- Na3Sm2YS6 in C2/m: r²SCAN (remark: 4f levels left out) calculated least direct gap 2.92 eV
- Eu2(AsO4)(CO3) in P-1: HSE calculated least direct gap 0.20 eV
- NaYbSe2 in P63/mmc: HSE calculated least direct gap 1.61 eV
- Te4O9 in R-3: HSE calculated least direct gap 3.77 eV, calculated band gap with spin-orbit coupling 3.56 eV, calculated least direct gap with spin-orbit coupling 3.73 eV
- SrCuMgF6 in P-31c: HSE calculated least direct gap 4.47 eV
- KLiCeO3 in P21/m: HSE calculated least direct gap 4.29 eV, calculated band gap with spin-orbit coupling 4.16 eV
- Sc2CrH6 in Fm-3m: r²SCAN calculated least direct gap 0.82 eV
- Tl2CaCuCl6 in P4/mmm: HSE calculated least direct gap 1.48 eV